Calculated properties

hybrid DFT (HSE06) run on wurtzite BeO in P63mc, F on O's site next to F on O's site, in its lowest form at each charge (remark: not checked against measurements) finished: ΔE^f (q = 0, hydrostatic, ΔV/V_0 = -1.5%) = 183 meV, ΔE^f (q = 0, hydrostatic, ΔV/V_0 = +1.5%) = -185 meV, strain-induced shift in formation energy under -2% in-plane biaxial strain on (001), charge state q = 0 = 616 meV, strain-induced shift in formation energy under +2% in-plane biaxial strain on (001), charge state q = 0 = -609 meV, strain-induced shift in formation energy for the lowest-energy defect orientation, uniaxial stress along [100], -1% strain, q = 0 = 90 meV, strain-induced shift in formation energy for the lowest-energy defect orientation, uniaxial stress along [100], +1% strain, q = 0 = -165 meV
hybrid DFT (HSE06) run on wurtzite AlN in #186, Hf(Al)-Hf(Al), energetically preferred configuration in each charge state (remark: not checked against measurements) finished: shift of the defect formation energy on -1.5% hydrostatic volume change, q = -1, Fermi level pinned at the valence band maximum = 385 meV, shift of the defect formation energy on +1.5% hydrostatic volume change, q = -1, Fermi level pinned at the valence band maximum = -395 meV, ΔE_form (-2% biaxial strain, (001) plane, q = -1, E_F at VBM) = 1137 meV, ΔE_form (+2% biaxial strain, (001) plane, q = -1, E_F at VBM) = -1227 meV, formation enthalpy change of the defect in charge state -1 with uniaxial loading along [100] to -1% strain, preferred orientation, Fermi energy at the valence-band edge = 181 meV, formation enthalpy change of the defect in charge state -1 with uniaxial loading along [100] to +1% strain, preferred orientation, Fermi energy at the valence-band edge = -239 meV
hybrid DFT (HSE06) run on zinc-blende GaAs in F-43m, Se on As's site next to Si on As's site, in its lowest form at each charge finished: ΔE^f (q = 0, hydrostatic, ΔV/V_0 = -1.5%) = 15 meV, ΔE^f (q = 0, hydrostatic, ΔV/V_0 = +1.5%) = -16 meV, change in defect formation energy at -2% biaxial strain in the (001) plane, most favorable orientation, charge state 0 = 13 meV, change in defect formation energy at +2% biaxial strain in the (001) plane, most favorable orientation, charge state 0 = -31 meV, strain-induced shift in formation energy for the lowest-energy defect orientation, uniaxial stress along [110], -1% strain, q = 0 = 4 meV, strain-induced shift in formation energy for the lowest-energy defect orientation, uniaxial stress along [110], +1% strain, q = 0 = -8 meV
hybrid DFT (HSE06) run on wurtzite ZnO, Sn(Zn)-F(O), energetically preferred configuration in each charge state (remark: the pair may not be bound; not checked against measurements) finished: shift of the defect formation energy on -1.5% hydrostatic volume change, q = +3, Fermi level pinned at the valence band maximum = 322 meV, shift of the defect formation energy on +1.5% hydrostatic volume change, q = +3, Fermi level pinned at the valence band maximum = -323 meV, ΔE_form (-2% biaxial strain, (001) plane, q = +3, E_F at VBM) = 598 meV, ΔE_form (+2% biaxial strain, (001) plane, q = +3, E_F at VBM) = -642 meV, formation enthalpy change of the defect in charge state +3 with uniaxial loading along [100] to -1% strain, preferred orientation, Fermi energy at the valence-band edge = 135 meV, formation enthalpy change of the defect in charge state +3 with uniaxial loading along [100] to +1% strain, preferred orientation, Fermi energy at the valence-band edge = -43 meV
hybrid DFT (HSE06) run on Hf1 O4 Zr1 in #7, H(i)-La(Zr), ordered phase of the alloy, minimum-energy defect configuration at each q (remark: not checked against measurements) finished: ΔE^f (q = 0, hydrostatic, ΔV/V_0 = -1.5%) = 297 meV, ΔE^f (q = 0, hydrostatic, ΔV/V_0 = +1.5%) = -288 meV, strain-induced shift in formation energy under -2% in-plane biaxial strain on (001), charge state q = 0 = 567 meV, strain-induced shift in formation energy under +2% in-plane biaxial strain on (001), charge state q = 0 = -512 meV, ΔE_f (q = 0) at -1% strain under uniaxial stress along [100] = 84 meV, ΔE_f (q = 0) at +1% strain under uniaxial stress along [100] = -78 meV
hybrid DFT (HSE06) run on diamond cubic Si in #227, Pt(Si)-Al(Si), energetically preferred configuration in each charge state (remark: the spin is unsure) finished: shift of the defect formation energy on -1.5% hydrostatic volume change, q = -1, Fermi level pinned at the valence band maximum = 17 meV, shift of the defect formation energy on +1.5% hydrostatic volume change, q = -1, Fermi level pinned at the valence band maximum = -20 meV, formation energy shift for q = -1 at E_F = E_V under -2% in-plane biaxial strain on (001), energetically preferred orientation = -268 meV, formation energy shift for q = -1 at E_F = E_V under +2% in-plane biaxial strain on (001), energetically preferred orientation = -362 meV, formation enthalpy change of the defect in charge state -1 with uniaxial loading along [110] to -1% strain, preferred orientation, Fermi energy at the valence-band edge = -133 meV, formation enthalpy change of the defect in charge state -1 with uniaxial loading along [110] to +1% strain, preferred orientation, Fermi energy at the valence-band edge = -178 meV
hybrid DFT (HSE06) run on β-Si3N4, P(Si)-Hf(Si), energetically preferred configuration in each charge state (remark: not checked against measurements) finished: shift of the defect formation energy on -1.5% hydrostatic volume change, q = -3, Fermi level pinned at the valence band maximum = 353 meV, shift of the defect formation energy on +1.5% hydrostatic volume change, q = -3, Fermi level pinned at the valence band maximum = -369 meV, ΔE_form (-2% biaxial strain, (001) plane, q = -3, E_F at VBM) = 994 meV, ΔE_form (+2% biaxial strain, (001) plane, q = -3, E_F at VBM) = -1167 meV, formation enthalpy change of the defect in charge state -3 with uniaxial loading along [100] to -1% strain, preferred orientation, Fermi energy at the valence-band edge = 66 meV, formation enthalpy change of the defect in charge state -3 with uniaxial loading along [100] to +1% strain, preferred orientation, Fermi energy at the valence-band edge = -240 meV
hybrid DFT (HSE06) run on zircon (ZrSiO4), F(O)-Al(Si), energetically preferred configuration in each charge state (remark: the supercell may bias an open shell's anisotropy; not checked against measurements) finished: shift of the defect formation energy on -1.5% hydrostatic volume change, q = -1, Fermi level pinned at the valence band maximum = 198 meV, shift of the defect formation energy on +1.5% hydrostatic volume change, q = -1, Fermi level pinned at the valence band maximum = -199 meV, ΔE_form (-2% biaxial strain, (001) plane, q = -1, E_F at VBM) = 268 meV, ΔE_form (+2% biaxial strain, (001) plane, q = -1, E_F at VBM) = -245 meV, formation enthalpy change of the defect in charge state -1 with uniaxial loading along [100] to -1% strain, preferred orientation, Fermi energy at the valence-band edge = 43 meV, formation enthalpy change of the defect in charge state -1 with uniaxial loading along [100] to +1% strain, preferred orientation, Fermi energy at the valence-band edge = -78 meV
hybrid DFT (HSE06) run on zinc-blende CdTe in #216, Sn(Cd), energetically preferred configuration in each charge state (remark: not checked against measurements) finished: ΔE^f (q = 0, hydrostatic, ΔV/V_0 = -1.5%) = 77 meV, ΔE^f (q = 0, hydrostatic, ΔV/V_0 = +1.5%) = -75 meV, strain-induced shift in formation energy under -2% in-plane biaxial strain on (001), charge state q = 0 = 62 meV, strain-induced shift in formation energy under +2% in-plane biaxial strain on (001), charge state q = 0 = -78 meV, ΔE_f (q = 0) at -1% strain under uniaxial stress along [110] = 14 meV, ΔE_f (q = 0) at +1% strain under uniaxial stress along [110] = -22 meV
hybrid DFT (HSE06) run on Cu2O in Pn-3m, Cl on O's site next to a vacancy of O, in its lowest form at each charge (remark: the supercell may bias an open shell's anisotropy; a charge isn't stable at this strain; not checked against measurements) finished: ΔE^f (q = 0, hydrostatic, ΔV/V_0 = -1.5%) = -91 meV, ΔE^f (q = 0, hydrostatic, ΔV/V_0 = +1.5%) = 66 meV, change in defect formation energy at -2% biaxial strain in the (001) plane, most favorable orientation, charge state 0 = -79 meV, change in defect formation energy at +2% biaxial strain in the (001) plane, most favorable orientation, charge state 0 = 8 meV, strain-induced shift in formation energy for the lowest-energy defect orientation, uniaxial stress along [110], -1% strain, q = 0 = -51 meV, strain-induced shift in formation energy for the lowest-energy defect orientation, uniaxial stress along [110], +1% strain, q = 0 = -42 meV
hybrid DFT (HSE06) run on α-Al2O3 in #167, Zr(Al)-F(O), energetically preferred configuration in each charge state (remark: the supercell may bias an open shell's anisotropy; not checked against measurements) finished: shift of the defect formation energy on -1.5% hydrostatic volume change, q = -1, Fermi level pinned at the valence band maximum = 383 meV, shift of the defect formation energy on +1.5% hydrostatic volume change, q = -1, Fermi level pinned at the valence band maximum = -389 meV, ΔE_form (-2% biaxial strain, (001) plane, q = -1, E_F at VBM) = 836 meV, ΔE_form (+2% biaxial strain, (001) plane, q = -1, E_F at VBM) = -1174 meV, formation enthalpy change of the defect in charge state -1 with uniaxial loading along [100] to -1% strain, preferred orientation, Fermi energy at the valence-band edge = 79 meV, formation enthalpy change of the defect in charge state -1 with uniaxial loading along [100] to +1% strain, preferred orientation, Fermi energy at the valence-band edge = -280 meV
hybrid DFT (HSE06) run on diamond (C), Be(C)-Al(C), energetically preferred configuration in each charge state finished: shift of the defect formation energy on -1.5% hydrostatic volume change, q = +1, Fermi level pinned at the valence band maximum = 410 meV, shift of the defect formation energy on +1.5% hydrostatic volume change, q = +1, Fermi level pinned at the valence band maximum = -406 meV, formation energy shift for q = +1 at E_F = E_V under -2% in-plane biaxial strain on (001), energetically preferred orientation = 1061 meV, formation energy shift for q = +1 at E_F = E_V under +2% in-plane biaxial strain on (001), energetically preferred orientation = -742 meV, formation enthalpy change of the defect in charge state +1 with uniaxial loading along [110] to -1% strain, preferred orientation, Fermi energy at the valence-band edge = 204 meV, formation enthalpy change of the defect in charge state +1 with uniaxial loading along [110] to +1% strain, preferred orientation, Fermi energy at the valence-band edge = -259 meV
hybrid DFT (HSE06) run on α-quartz SiO2 in #154, Ge(Si)-C(Si), energetically preferred configuration in each charge state (remark: not checked against measurements) finished: ΔE^f (q = 0, hydrostatic, ΔV/V_0 = -1.5%) = -100 meV, ΔE^f (q = 0, hydrostatic, ΔV/V_0 = +1.5%) = 105 meV, strain-induced shift in formation energy under -2% in-plane biaxial strain on (001), charge state q = 0 = -229 meV, strain-induced shift in formation energy under +2% in-plane biaxial strain on (001), charge state q = 0 = 254 meV, strain-induced shift in formation energy for the lowest-energy defect orientation, uniaxial stress along [100], -1% strain, q = 0 = -78 meV, strain-induced shift in formation energy for the lowest-energy defect orientation, uniaxial stress along [100], +1% strain, q = 0 = 23 meV
hybrid DFT (HSE06) run on c-BN, V(N)-Be(B), energetically preferred configuration in each charge state (remark: not checked against measurements) finished: shift of the defect formation energy on -1.5% hydrostatic volume change, q = +1, Fermi level pinned at the valence band maximum = 126 meV, shift of the defect formation energy on +1.5% hydrostatic volume change, q = +1, Fermi level pinned at the valence band maximum = -134 meV, formation energy shift for q = +1 at E_F = E_V under -2% in-plane biaxial strain on (001), energetically preferred orientation = 309 meV, formation energy shift for q = +1 at E_F = E_V under +2% in-plane biaxial strain on (001), energetically preferred orientation = -147 meV, formation enthalpy change of the defect in charge state +1 with uniaxial loading along [110] to -1% strain, preferred orientation, Fermi energy at the valence-band edge = 86 meV, formation enthalpy change of the defect in charge state +1 with uniaxial loading along [110] to +1% strain, preferred orientation, Fermi energy at the valence-band edge = -58 meV
hybrid DFT (HSE06) run on wurtzite GaN in #186, Li(i)-Li(Ga), energetically preferred configuration in each charge state (remark: not checked against measurements) finished: shift of the defect formation energy on -1.5% hydrostatic volume change, q = +1, Fermi level pinned at the valence band maximum = 131 meV, shift of the defect formation energy on +1.5% hydrostatic volume change, q = +1, Fermi level pinned at the valence band maximum = -135 meV, ΔE_form (-2% biaxial strain, (001) plane, q = +1, E_F at VBM) = 358 meV, ΔE_form (+2% biaxial strain, (001) plane, q = +1, E_F at VBM) = -260 meV, formation enthalpy change of the defect in charge state +1 with uniaxial loading along [100] to -1% strain, preferred orientation, Fermi energy at the valence-band edge = 93 meV, formation enthalpy change of the defect in charge state +1 with uniaxial loading along [100] to +1% strain, preferred orientation, Fermi energy at the valence-band edge = -34 meV
hybrid DFT (HSE06) run on 4H-SiC in #186, N(i)-Ti(Si), energetically preferred configuration in each charge state (remark: the spin is unsure; not checked against measurements) finished: shift of the defect formation energy on -1.5% hydrostatic volume change, q = +1, Fermi level pinned at the valence band maximum = 301 meV, shift of the defect formation energy on +1.5% hydrostatic volume change, q = +1, Fermi level pinned at the valence band maximum = -292 meV, ΔE_form (-2% biaxial strain, (001) plane, q = +1, E_F at VBM) = 466 meV, formation enthalpy change of the defect in charge state +1 with uniaxial loading along [100] to -1% strain, preferred orientation, Fermi energy at the valence-band edge = 127 meV, formation enthalpy change of the defect in charge state +1 with uniaxial loading along [100] to +1% strain, preferred orientation, Fermi energy at the valence-band edge = -56 meV